Relaxed structures from a DFT study of the ligand transfer Cl* + Zn(CH3)2 → CH3* + ZnCl(CH3), which hands CH3 to a top Mg atom (originally bonded to 5 Cl) on MgCl2(10-14)

They can include metastable forms and reference structures, such as a clean host or a free molecule. Learned potentials proposed many of the starting structures, and made any amorphous part.

A slab (C2Cl48H6Mg24Zn), relaxed in r2SCAN+rVV10 with the first 18 atoms held:
81
Lattice="13.0282 0 0 -5.1109 11.9838 0 0 0 25" pbc="T T F"
Cl 9.892 1.832 6.002
Cl 6.869 3.83 6.003
Cl 3.846 5.826 6.003
Cl 0.823 7.823 6.002
Cl -2.2 9.82 6
Cl 7.805 11.818 6
Cl 5.068 1.102 6.438
Cl 2.045 3.099 6.439
Cl -0.978 5.096 6.438
Cl 9.027 7.093 6.437
Cl 6.004 9.091 6.437
Cl 2.981 11.088 6.438
Mg 7.574 1.609 6.532
Mg 4.551 3.606 6.533
Mg 1.528 5.603 6.533
Mg -1.496 7.6 6.531
Mg 8.51 9.597 6.531
Mg 5.486 11.595 6.531
Mg 4.958 0.936 8.922
Mg 1.934 2.934 8.922
Mg -1.088 4.929 8.922
Mg 8.919 6.926 8.92
Mg 5.894 8.924 8.919
Mg 2.871 10.922 8.919
Cl 2.505 0.513 8.973
Cl 7.43 1.39 8.958
Cl -0.516 2.509 8.975
Cl 4.406 3.388 8.959
Cl 9.491 4.505 8.973
Cl 1.384 5.385 8.959
Cl 6.465 6.504 8.97
Cl -1.638 7.382 8.957
Cl 3.443 8.501 8.97
Cl 8.366 9.379 8.956
Cl 0.421 10.497 8.971
Cl 5.343 11.377 8.957
Cl 4.895 0.842 11.436
Cl 1.872 2.838 11.441
Cl 6.959 3.957 11.438
Cl -1.15 4.835 11.442
Cl 8.857 6.832 11.436
Cl 5.832 8.831 11.437
Cl -2.115 9.951 11.44
Cl 2.81 10.828 11.438
Mg 2.442 0.415 11.491
Cl 9.982 1.956 11.453
Mg -0.577 2.413 11.494
Mg 9.428 4.41 11.494
Cl 3.929 5.959 11.459
Mg 6.404 6.405 11.485
Cl 0.914 7.952 11.459
Mg 3.382 8.407 11.486
Mg 0.356 10.403 11.487
Cl 7.886 11.947 11.453
Mg 9.823 1.739 13.877
Mg 6.804 3.735 13.863
Mg 3.798 5.739 13.889
Mg 0.761 7.746 13.888
Mg -2.263 9.723 13.864
Mg 7.75 11.722 13.879
Cl 2.33 0.243 13.978
Cl -0.696 2.234 13.979
Cl 9.312 4.237 13.979
Cl 6.301 6.232 13.961
Cl 3.28 8.254 13.979
Cl 0.236 10.238 13.964
Cl 7.499 1.505 14.346
Cl 4.486 3.511 14.393
Cl 1.479 5.531 14.421
Cl -1.559 7.503 14.392
Cl 8.442 9.491 14.353
Cl 5.424 11.499 14.445
H 6.197 8.401 15.936
H 2.28 11.008 15.933
Zn 4.175 9.611 16.844
C 5.736 8.501 16.92
C 2.573 10.66 16.925
H 5.493 7.498 17.283
H 1.74 10.086 17.342
H 6.49 8.915 17.594
H 2.706 11.543 17.557

A slab (C2Cl48H6Mg24Zn), relaxed in r2SCAN+rVV10 with the first 18 atoms held:
81
Lattice="13.0282 0 0 -5.1109 11.9838 0 0 0 25" pbc="T T F"
Cl 9.892 1.832 6.002
Cl 6.869 3.83 6.003
Cl 3.846 5.826 6.003
Cl 0.823 7.823 6.002
Cl -2.2 9.82 6
Cl 7.805 11.818 6
Cl 5.068 1.102 6.438
Cl 2.045 3.099 6.439
Cl -0.978 5.096 6.438
Cl 9.027 7.093 6.437
Cl 6.004 9.091 6.437
Cl 2.981 11.088 6.438
Mg 7.574 1.609 6.532
Mg 4.551 3.606 6.533
Mg 1.528 5.603 6.533
Mg -1.496 7.6 6.531
Mg 8.51 9.597 6.531
Mg 5.486 11.595 6.531
Mg 4.965 0.943 8.918
Mg 1.933 2.931 8.917
Mg -1.097 4.923 8.923
Mg 8.913 6.917 8.923
Mg 5.894 8.922 8.917
Mg 2.875 10.932 8.917
Cl 2.513 0.512 8.96
Cl 7.436 1.399 8.961
Cl -0.526 2.503 8.973
Cl 4.409 3.39 8.959
Cl 9.478 4.492 8.993
Cl 1.376 5.38 8.957
Cl 6.465 6.494 8.975
Cl -1.646 7.373 8.958
Cl 3.44 8.508 8.959
Cl 8.364 9.372 8.956
Cl 0.423 10.503 8.959
Cl 5.344 11.38 8.958
Cl 4.9 0.839 11.432
Cl 1.872 2.835 11.426
Cl -1.153 4.831 11.443
Cl 3.917 5.971 11.41
Cl 8.851 6.83 11.446
Cl 0.9 7.955 11.429
Cl 5.829 8.829 11.429
Cl -2.11 9.943 11.429
Cl 2.805 10.832 11.433
Cl 7.907 11.938 11.418
Mg 2.455 0.418 11.472
Mg -0.584 2.406 11.486
Mg 9.414 4.396 11.514
Mg 6.398 6.4 11.491
Mg 3.376 8.417 11.471
Mg 0.358 10.406 11.471
Cl 9.987 1.965 11.57
Cl 6.96 3.97 11.576
Mg 3.735 5.733 13.815
Mg 0.749 7.732 13.848
Mg -2.257 9.717 13.846
Mg 7.765 11.689 13.828
Cl 2.345 0.222 13.961
Cl -0.592 2.218 13.974
Cl 9.37 4.313 14.021
Cl 6.218 6.308 13.987
Cl 3.239 8.237 13.958
Cl 0.242 10.232 13.962
Mg 9.938 1.775 14.064
Mg 6.791 3.854 14.08
Cl 4.414 3.489 14.223
Cl 5.442 11.452 14.289
Cl 7.525 1.545 14.362
Cl 1.43 5.508 14.387
Cl -1.562 7.503 14.403
Cl 8.457 9.472 14.379
H 10.987 2.392 16.283
H 6.001 4.098 16.274
Zn 8.46 3.047 16.475
H 7.256 5.316 16.596
H 9.99 0.961 16.654
C 6.977 4.271 16.739
C 10.085 2.04 16.794
H 6.765 4.147 17.807
H 10.307 2.184 17.856

A slab (C2Cl48H6Mg24Zn), relaxed in r2SCAN+rVV10 with the first 18 atoms held:
81
Lattice="13.0282 0 0 -5.1109 11.9838 0 0 0 25" pbc="T T F"
Cl 9.892 1.832 6.002
Cl 6.869 3.83 6.003
Cl 3.846 5.826 6.003
Cl 0.823 7.823 6.002
Cl -2.2 9.82 6
Cl 7.805 11.818 6
Cl 5.068 1.102 6.438
Cl 2.045 3.099 6.439
Cl -0.978 5.096 6.438
Cl 9.027 7.093 6.437
Cl 6.004 9.091 6.437
Cl 2.981 11.088 6.438
Mg 7.574 1.609 6.532
Mg 4.551 3.606 6.533
Mg 1.528 5.603 6.533
Mg -1.496 7.6 6.531
Mg 8.51 9.597 6.531
Mg 5.486 11.595 6.531
Mg 4.961 0.939 8.918
Mg 1.928 2.931 8.922
Mg -1.091 4.926 8.926
Mg 8.919 6.919 8.921
Mg 5.896 8.927 8.916
Mg 2.873 10.925 8.919
Cl 2.507 0.514 8.963
Cl 7.434 1.392 8.96
Cl -0.525 2.508 8.988
Cl 4.403 3.387 8.959
Cl 9.492 4.497 8.988
Cl 1.379 5.381 8.959
Cl 6.468 6.504 8.963
Cl -1.641 7.377 8.958
Cl 3.446 8.503 8.962
Cl 8.367 9.375 8.956
Cl 0.421 10.502 8.962
Cl 5.343 11.38 8.959
Cl 4.894 0.839 11.435
Cl 1.867 2.835 11.442
Cl 6.956 3.963 11.427
Cl 3.932 5.954 11.42
Cl 8.854 6.826 11.442
Cl 0.91 7.952 11.413
Cl 5.831 8.827 11.434
Cl -2.115 9.95 11.417
Cl 2.805 10.822 11.435
Cl 7.896 11.949 11.424
Mg 2.445 0.417 11.477
Mg -0.592 2.412 11.514
Mg 9.432 4.399 11.515
Cl -1.149 4.836 11.456
Mg 6.404 6.409 11.478
Mg 3.38 8.406 11.478
Mg 0.358 10.402 11.479
Cl 9.984 1.97 11.556
Mg 6.77 3.714 13.832
Mg 3.767 5.715 13.835
Mg 0.741 7.698 13.825
Mg -2.272 9.703 13.831
Mg 7.739 11.68 13.831
Cl 2.326 0.216 13.96
Cl -0.658 2.211 14.018
Cl 9.272 4.257 14.021
Cl 6.267 6.222 13.962
Cl 3.242 8.208 13.966
Cl 0.227 10.197 13.967
Mg 9.83 1.734 14.058
Cl 7.443 1.468 14.242
Cl 5.411 11.418 14.241
Cl 1.438 5.464 14.301
Cl -1.591 7.459 14.284
Cl 4.458 3.496 14.386
Cl 8.445 9.468 14.385
H 10.59 1.239 16.314
H 9.077 2.204 16.317
C 10.065 2.083 16.775
Zn 11.103 3.706 16.904
H 0.084 5.214 16.867
H -1.406 6.164 16.869
C -0.92 5.282 17.289
H 9.843 1.731 17.788
H -0.831 5.419 18.37

A slab (CCl47H3Mg24), relaxed in r2SCAN+rVV10 with the first 18 atoms held:
75
Lattice="13.0282 0 0 -5.1109 11.9838 0 0 0 25" pbc="T T F"
Cl 9.892 1.832 6.002
Cl 6.869 3.83 6.003
Cl 3.846 5.826 6.003
Cl 0.823 7.823 6.002
Cl -2.2 9.82 6
Cl 7.805 11.818 6
Cl 5.068 1.102 6.438
Cl 2.045 3.099 6.439
Cl -0.978 5.096 6.438
Cl 9.027 7.093 6.437
Cl 6.004 9.091 6.437
Cl 2.981 11.088 6.438
Mg 7.574 1.609 6.532
Mg 4.551 3.606 6.533
Mg 1.528 5.603 6.533
Mg -1.496 7.6 6.531
Mg 8.51 9.597 6.531
Mg 5.486 11.595 6.531
Mg 4.957 0.936 8.925
Mg 1.942 2.938 8.92
Mg -1.086 4.938 8.92
Mg 8.918 6.926 8.924
Mg 5.892 8.919 8.916
Mg 2.866 10.918 8.915
Cl 2.506 0.517 8.988
Cl 7.431 1.386 8.959
Cl -0.508 2.521 8.969
Cl 4.413 3.389 8.958
Cl 9.494 4.507 8.987
Cl 1.389 5.392 8.956
Cl 6.465 6.499 8.98
Cl -1.64 7.389 8.956
Cl 3.438 8.494 8.971
Cl 8.361 9.378 8.958
Cl 0.415 10.496 8.98
Cl 5.338 11.37 8.957
Cl 4.9 0.843 11.442
Cl 10.011 1.96 11.447
Cl 1.887 2.859 11.437
Cl -1.137 4.857 11.436
Cl 8.856 6.838 11.441
Cl 5.823 8.824 11.437
Cl 2.805 10.816 11.436
Cl 7.875 11.977 11.447
Mg 2.439 0.431 11.517
Mg -0.557 2.445 11.485
Cl 6.971 3.947 11.465
Mg 9.442 4.413 11.517
Cl 3.936 5.943 11.458
Mg 6.412 6.395 11.5
Cl 0.896 7.951 11.458
Mg 3.367 8.385 11.483
Cl -2.131 9.959 11.465
Mg 0.341 10.405 11.5
Mg 9.971 1.589 13.86
Mg 6.882 3.715 13.893
Mg 3.805 5.717 13.882
Mg 0.736 7.744 13.882
Mg -2.312 9.789 13.893
H 5.747 10.47 13.948
H 4.361 11.392 13.885
Mg 7.543 11.795 13.86
Cl 2.312 0.274 13.973
Cl -0.646 2.312 13.988
Cl 9.347 4.233 13.974
Cl 6.304 6.244 13.979
Cl 3.27 8.238 13.969
Cl 0.245 10.246 13.979
C 5.378 11.444 14.303
Cl 7.625 1.493 14.44
Cl 4.548 3.502 14.41
Cl 1.475 5.527 14.411
Cl -1.594 7.558 14.41
Cl 8.381 9.6 14.441
H 5.234 11.295 15.381

A slab (C2Cl48H6Mg24Zn), relaxed in r2SCAN+rVV10 with the first 18 atoms held:
81
Lattice="13.0282 0 0 -5.1109 11.9838 0 0 0 25" pbc="T T F"
Cl 9.892 1.832 6.002
Cl 6.869 3.83 6.003
Cl 3.846 5.826 6.003
Cl 0.823 7.823 6.002
Cl -2.2 9.82 6
Cl 7.805 11.818 6
Cl 5.068 1.102 6.438
Cl 2.045 3.099 6.439
Cl -0.978 5.096 6.438
Cl 9.027 7.093 6.437
Cl 6.004 9.091 6.437
Cl 2.981 11.088 6.438
Mg 7.574 1.609 6.532
Mg 4.551 3.606 6.533
Mg 1.528 5.603 6.533
Mg -1.496 7.6 6.531
Mg 8.51 9.597 6.531
Mg 5.486 11.595 6.531
Mg 4.961 0.936 8.917
Mg 1.93 2.929 8.919
Mg -1.089 4.928 8.926
Mg 8.917 6.921 8.92
Mg 5.895 8.929 8.916
Mg 2.873 10.925 8.919
Cl 2.508 0.509 8.965
Cl 7.435 1.391 8.96
Cl -0.525 2.507 8.985
Cl 4.405 3.386 8.957
Cl 9.492 4.498 8.987
Cl 1.381 5.381 8.959
Cl 6.464 6.506 8.963
Cl -1.641 7.379 8.958
Cl 3.443 8.501 8.964
Cl 8.367 9.377 8.956
Cl 0.42 10.498 8.967
Cl 5.343 11.382 8.959
Cl 4.897 0.839 11.431
Cl 1.875 2.834 11.434
Cl 6.948 3.969 11.425
Cl 3.926 5.954 11.437
Cl 8.852 6.833 11.436
Cl 0.906 7.949 11.447
Cl 5.829 8.832 11.432
Cl -2.111 9.944 11.442
Cl 2.808 10.823 11.432
Cl 7.9 11.942 11.436
Mg 2.45 0.414 11.479
Mg -0.586 2.412 11.503
Mg 9.428 4.403 11.509
Cl -1.147 4.84 11.453
Mg 6.4 6.416 11.476
Mg 3.376 8.406 11.477
Mg 0.36 10.402 11.483
Cl 9.992 1.978 11.587
Mg 6.785 3.748 13.834
Mg 7.765 11.717 13.849
Mg 3.775 5.731 13.859
Mg 0.764 7.734 13.874
Mg -2.254 9.721 13.864
Cl 2.352 0.233 13.966
Cl -0.597 2.226 13.992
Cl 9.253 4.306 14.005
Cl 6.269 6.246 13.963
Cl 3.269 8.233 13.963
Cl 0.249 10.232 13.969
Mg 9.891 1.842 14.117
Cl 7.462 1.472 14.209
Cl 5.416 11.468 14.293
Cl 4.482 3.509 14.4
Cl 1.46 5.509 14.397
Cl -1.556 7.502 14.399
Cl 8.451 9.5 14.4
H 10.663 2.614 15.987
H 2.753 10.228 16.071
Zn 8.87 0.486 16.488
C 9.949 2.121 16.659
C 2.697 10.931 16.904
H 9.289 2.919 17.008
H 1.651 11.212 17.042
H 10.594 1.845 17.501
H 3.04 10.423 17.807

A slab (C2Cl48H6Mg24Zn), relaxed in r2SCAN+rVV10 with the first 18 atoms held:
81
Lattice="13.0282 0 0 -5.1109 11.9838 0 0 0 25" pbc="T T F"
Cl 9.892 1.832 6.002
Cl 6.869 3.83 6.003
Cl 3.846 5.826 6.003
Cl 0.823 7.823 6.002
Cl -2.2 9.82 6
Cl 7.805 11.818 6
Cl 5.068 1.102 6.438
Cl 2.045 3.099 6.439
Cl -0.978 5.096 6.438
Cl 9.027 7.093 6.437
Cl 6.004 9.091 6.437
Cl 2.981 11.088 6.438
Mg 7.574 1.609 6.532
Mg 4.551 3.606 6.533
Mg 1.528 5.603 6.533
Mg -1.496 7.6 6.531
Mg 8.51 9.597 6.531
Mg 5.486 11.595 6.531
Mg 4.966 0.942 8.917
Mg 1.932 2.93 8.917
Mg -1.095 4.922 8.922
Mg 8.912 6.918 8.922
Mg 5.894 8.921 8.916
Mg 2.875 10.931 8.917
Cl 2.514 0.511 8.959
Cl 7.436 1.399 8.961
Cl -0.526 2.503 8.974
Cl 4.409 3.39 8.959
Cl 9.479 4.49 8.989
Cl 1.377 5.38 8.957
Cl 6.464 6.493 8.974
Cl -1.646 7.373 8.957
Cl 3.44 8.508 8.959
Cl 8.364 9.372 8.955
Cl 0.423 10.503 8.959
Cl 5.345 11.38 8.958
Cl 4.901 0.838 11.432
Cl 1.871 2.834 11.428
Cl -1.151 4.83 11.441
Cl 3.917 5.97 11.413
Cl 8.851 6.83 11.44
Cl 0.901 7.954 11.428
Cl 5.829 8.828 11.428
Cl -2.11 9.942 11.428
Cl 2.805 10.831 11.432
Cl 7.91 11.938 11.413
Mg 2.455 0.417 11.471
Mg -0.586 2.405 11.491
Mg 9.416 4.394 11.503
Mg 6.398 6.4 11.491
Mg 3.377 8.417 11.472
Mg 0.358 10.404 11.468
Cl 9.987 1.967 11.578
Cl 6.958 3.968 11.572
Mg 3.739 5.734 13.819
Mg 0.751 7.731 13.846
Mg -2.254 9.716 13.846
Mg 7.765 11.682 13.821
Cl 2.346 0.22 13.958
Cl -0.594 2.208 13.985
Cl 9.37 4.333 14.005
Cl 6.222 6.311 13.985
Cl 3.239 8.237 13.958
Cl 0.244 10.23 13.96
Mg 9.952 1.775 14.084
Mg 6.795 3.857 14.071
Cl 4.421 3.493 14.238
Cl 5.436 11.432 14.243
Cl 7.539 1.554 14.38
Cl 1.432 5.506 14.383
Cl -1.559 7.501 14.4
Cl 8.46 9.471 14.386
H 10.388 1.154 16.317
H 6.058 4.058 16.286
Zn 8.549 3.09 16.426
H 11.106 2.771 16.531
H 7.277 5.316 16.595
C 10.226 2.156 16.731
C 7.033 4.262 16.742
H 10.214 1.978 17.812
H 6.836 4.133 17.812

A slab (C2Cl48H6Mg24Zn), relaxed in r2SCAN+rVV10 with the first 18 atoms held:
81
Lattice="13.0282 0 0 -5.1109 11.9838 0 0 0 25" pbc="T T F"
Cl 9.892 1.832 6.002
Cl 6.869 3.83 6.003
Cl 3.846 5.826 6.003
Cl 0.823 7.823 6.002
Cl -2.2 9.82 6
Cl 7.805 11.818 6
Cl 5.068 1.102 6.438
Cl 2.045 3.099 6.439
Cl -0.978 5.096 6.438
Cl 9.027 7.093 6.437
Cl 6.004 9.091 6.437
Cl 2.981 11.088 6.438
Mg 7.574 1.609 6.532
Mg 4.551 3.606 6.533
Mg 1.528 5.603 6.533
Mg -1.496 7.6 6.531
Mg 8.51 9.597 6.531
Mg 5.486 11.595 6.531
Mg 4.96 0.939 8.918
Mg 1.927 2.931 8.922
Mg -1.092 4.925 8.925
Mg 8.918 6.919 8.92
Mg 5.895 8.927 8.916
Mg 2.872 10.925 8.919
Cl 2.507 0.514 8.963
Cl 7.433 1.392 8.96
Cl -0.526 2.508 8.988
Cl 4.403 3.387 8.959
Cl 9.491 4.497 8.987
Cl 1.379 5.381 8.959
Cl 6.467 6.504 8.963
Cl -1.642 7.376 8.958
Cl 3.445 8.502 8.962
Cl 8.367 9.375 8.957
Cl 0.42 10.502 8.962
Cl 5.343 11.38 8.959
Cl 4.893 0.838 11.435
Cl 1.867 2.835 11.442
Cl 6.955 3.962 11.426
Cl 3.932 5.954 11.419
Cl 8.854 6.826 11.441
Cl 0.909 7.952 11.414
Cl 5.83 8.827 11.434
Cl -2.115 9.949 11.418
Cl 2.805 10.822 11.435
Cl 7.894 11.949 11.425
Mg 2.444 0.417 11.477
Mg -0.592 2.412 11.514
Mg 9.431 4.399 11.514
Cl -1.15 4.836 11.455
Mg 6.404 6.409 11.477
Mg 3.379 8.406 11.478
Mg 0.358 10.402 11.479
Cl 9.984 1.969 11.555
Mg 6.77 3.714 13.831
Mg 3.767 5.715 13.836
Mg 0.741 7.699 13.826
Mg -2.272 9.703 13.832
Mg 7.738 11.68 13.832
Cl 2.326 0.216 13.96
Cl -0.66 2.212 14.018
Cl 9.272 4.258 14.019
Cl 6.266 6.222 13.961
Cl 3.242 8.208 13.966
Cl 0.227 10.198 13.967
Mg 9.83 1.736 14.056
Cl 7.444 1.469 14.245
Cl 5.41 11.42 14.247
Cl 1.438 5.464 14.3
Cl -1.59 7.46 14.288
Cl 4.458 3.496 14.387
Cl 8.445 9.468 14.385
H 10.586 1.249 16.318
H 9.08 2.225 16.323
C 10.066 2.094 16.783
Zn 11.112 3.71 16.914
H 0.104 5.203 16.879
H -1.378 6.163 16.876
C -0.9 5.278 17.3
H 9.84 1.739 17.794
H -0.811 5.418 18.38
